DFT results

Calculations on a dilute oxygen substitutional on nitrogen (O_{N}) in Fe3W3N (space group Fd-3m, cubic) with r²SCAN yield a heat of solution at saturation of 1.91 eV and a change of volume of 0.0 Å³ per solute atom. Calculations on a dilute Ni solute in isoferroplatinum (Pt3Fe) with r²SCAN (remark: it replaces Pt) yield a heat of solution at saturation of 0.16 eV, a change of volume of -4.0 Å³ per solute atom and a solute moment of 1.0 μB. With r²SCAN, we obtain for a dilute Cu solute in Zr3Te (space group I-4) (remark: it replaces Te) a heat of solution at saturation of 0.38 eV and a change of volume of -7.7 Å³ per solute atom. With r²SCAN, we obtain for a dilute Cu solute in PdHfSb (space group Pnma, orthorhombic) (remark: it replaces Sb) a heat of solution at saturation of -0.15 eV and a change of volume of -6.3 Å³ per solute atom. With r²SCAN, we obtain for a dilute Al solute in hexagonal TaSi2 (remark: it replaces Si) a heat of solution at saturation of 0.03 eV and a change of volume of 2.8 Å³ per solute atom. Calculations on a dilute Sr solute in eta2-AlCu (space group C2/m, monoclinic) with r²SCAN (remark: it replaces Al) yield a heat of solution at saturation of 3.41 eV and a change of volume of 20.5 Å³ per solute atom. With r²SCAN, we obtain for a dilute Al solute in W2C (space group Pbcn, orthorhombic) (remark: it replaces W) a heat of solution at saturation of 0.62 eV and a change of volume of -1.3 Å³ per solute atom. With r²SCAN, we obtain for a dilute S solute in B1 ZrN (remark: it replaces N) a heat of solution at saturation of 2.27 eV, a change of volume of 11.2 Å³ per solute atom and a strongest binding with a neighbouring vacancy of 1.01 eV.